Calculated properties

According to transition-state theory on HSE06-D3(BJ)//r2SCAN+rVV10, the reaction O-WF4(OH)* + H2O → O-WF3(OH)2* + HF (co-reactant's ligand exchange; following O-H* + WF6 → O-WF5* + HF and then O-WF5* + H2O → O-WF4(OH)* + HF; the grafted W is bonded to one O of the surface) on α-cristobalite SiO₂(101) with a single-silanol surface concentration of 4.9 × 10¹⁴ cm⁻² (simulation box cross-sectional area: 1.63 nm2) (remark: r2SCAN+rVV10 missed its lab check on barriers) has a lg(k/s⁻¹) for passage over the barrier from the adsorbed state at 300 °C of 0.9 and a lg(k/s⁻¹) for passage over the barrier from the adsorbed state at 400 °C of 2.6.
According to transition-state theory on rev-vdW-DF2//r2SCAN+rVV10, the reaction N2H4 → NH2* + NH2* (dissociative adsorption) on clean Al(111) (slab model with a 1.10 nm² lateral cell) (remark: r2SCAN+rVV10 missed its lab check on barriers; a structure isn't fully relaxed) has a common logarithm of the rate constant in s⁻¹ for the adsorbed reactant to cross the barrier at 100 °C of 8.1, a common logarithm of the rate constant in s⁻¹ for the adsorbed reactant to cross the barrier at 200 °C of 9.0, a common logarithm of the rate constant in s⁻¹ for the adsorbed reactant to cross the barrier at 300 °C of 9.6 and a common logarithm of the rate constant in s⁻¹ for the adsorbed reactant to cross the barrier at 400 °C of 10.1.
According to transition-state theory on HSE06-D3(BJ)//r2SCAN+rVV10, the reaction Ge-H* + ZrCp(NMe2)3 → Ge-Zr(C5H5)(NMe2)2* + HNMe2 (ligand exchange on a hydrogen-ended surface) on Ge(100)-(2×1):H, one H per surface dimer atom (slab model with a 1.28 nm² lateral cell) (remark: not checked against measurements; a lower path may exist) has a common logarithm of the rate constant in s⁻¹ for the adsorbed reactant to cross the barrier at 100 °C of 9.6, a common logarithm of the rate constant in s⁻¹ for the adsorbed reactant to cross the barrier at 200 °C of 10.2, a common logarithm of the rate constant in s⁻¹ for the adsorbed reactant to cross the barrier at 300 °C of 10.7 and a common logarithm of the rate constant in s⁻¹ for the adsorbed reactant to cross the barrier at 400 °C of 11.0.
At the transition-state theory on ωB97M-V//r2SCAN+rVV10 level, the reaction AlMe3 → AlMe2* + Me* (dissociative adsorption) on GaAs(110) surface without adsorbates (slab model with a 1.35 nm² lateral cell) (remark: r2SCAN+rVV10 missed its lab check on barriers) shows a common logarithm of the rate constant in s⁻¹ for the adsorbed reactant to cross the barrier at 100 °C of 10.2, a common logarithm of the rate constant in s⁻¹ for the adsorbed reactant to cross the barrier at 200 °C of 10.8, a common logarithm of the rate constant in s⁻¹ for the adsorbed reactant to cross the barrier at 300 °C of 11.1 and a common logarithm of the rate constant in s⁻¹ for the adsorbed reactant to cross the barrier at 400 °C of 11.4.
At the transition-state theory on HSE06-D3(BJ)//r2SCAN+rVV10 with a ωB97M-V cluster correction level, the reaction Ta-N-H* + BCl3 → Ta-N-BCl2* + HCl (next cycle's ligand exchange; following N-H* + TaCl5 → N-TaCl4* + HCl and then N-TaCl4* + NH3 → N-TaCl3(NH2)* + HCl and then N-TaCl3(NH2)* + NH3 → N-TaCl2(NH2)2* + HCl and then N-TaCl2(NH2)2* + NH3 → N-TaCl(NH2)3* + HCl and then N-TaCl(NH2)3* + NH3 → N-Ta(NH2)4* + HCl; the grafted Ta is bonded to one NH of the surface) on β-Si₃N₄(0001) with respective NH₂ and NH surface densities of 6.0 and 6.0 nm⁻² (simulation box cross-sectional area: 1.50 nm2) (remark: r2SCAN+rVV10 missed its lab check on barriers; the products lie above the transition state) shows a lg(k/s⁻¹) for passage over the barrier from the adsorbed state at 100 °C of -0.9, a lg(k/s⁻¹) for passage over the barrier from the adsorbed state at 200 °C of 2.0, a lg(k/s⁻¹) for passage over the barrier from the adsorbed state at 300 °C of 3.8 and a lg(k/s⁻¹) for passage over the barrier from the adsorbed state at 400 °C of 5.1.
According to transition-state theory on r2SCAN+rVV10, the etch step (*Si)3SiBr + H2O(g) + H2O(g) → (*Si)3Si(OH) + HBr(g) + H2O(g) (H2O replacing Br, with a second H2O as the proton's relay) on bromine-terminated silicon (111) with one Si-Br bond per top-layer atom (simulation box with 1.15 nm² in-plane area) (remark: this method missed its lab check on barriers) has a log10 of the rate constant in s⁻¹ for passage from the adsorbed state through the TS at 25 °C of -16.7, a log10 of the rate constant in s⁻¹ for passage from the adsorbed state through the TS at 250 °C of -6.4 and a log10 of the rate constant in s⁻¹ for passage from the adsorbed state through the TS at 600 °C of -1.1.
According to transition-state theory on RPBE//r2SCAN+rVV10, the reaction Si2H5* → SiH2* + SiH3* (decomposition of an adsorbed fragment; the group's SiH3 moves to a surface Si atom that is two bonds from its site, and its Si atom bonds to a surface Ge atom that is two bonds from its site) at the two atoms of one dimer (Si-Si2H5 and Si-H) on otherwise clean Si₀.₅Ge₀.₅(001)-(2×1) coherently strained to Si (−2.0% strain) (slab model with a 2.36 nm² lateral cell) (remark: r2SCAN+rVV10 missed its lab check on barriers; a lower path may exist; one random arrangement of the alloy; the reference surface isn't in its lowest form; this method's largest rise lies between other states) has a log₁₀ of the first-order rate constant for crossing the barrier from the start of the path, in s⁻¹, at 400 °C of -0.1, a log₁₀ of the first-order rate constant for crossing the barrier from the start of the path, in s⁻¹, at 600 °C of 3.0, a log₁₀ of the first-order rate constant for crossing the barrier from the start of the path, in s⁻¹, at 800 °C of 5.0 and a log₁₀ of the first-order rate constant for crossing the barrier from the start of the path, in s⁻¹, at 1000 °C of 6.3.
At the transition-state theory on r2SCAN+rVV10 level, the reaction O-H* + BCl3 → O-BCl2* + HCl (first ligand exchange) on hydroxylated m-HfO₂(-111) slab carrying 2.3 terminal OH and 2.3 bridging OH groups per square nanometre (simulation box cross-sectional area: 1.31 nm2) (remark: this method missed its lab check on barriers; a higher saddle may lie on the way; other bonds change too; the products lie above the transition state; the saddle may be that of another motion) shows a lg(k/s⁻¹) for passage over the barrier from the adsorbed state at 100 °C of 4.2, a lg(k/s⁻¹) for passage over the barrier from the adsorbed state at 200 °C of 6.4, a lg(k/s⁻¹) for passage over the barrier from the adsorbed state at 300 °C of 7.8 and a lg(k/s⁻¹) for passage over the barrier from the adsorbed state at 400 °C of 8.8.